* MoO2Cl2 adsorbed on bare Rh(111), coverage 1.01 per nm², intact: rev-vdW-DF2 (remark: at best metastable, as a reacted form is lower in r2SCAN+rVV10) shortest adsorbate–surface Mo–Rh distance 2.66 angstrom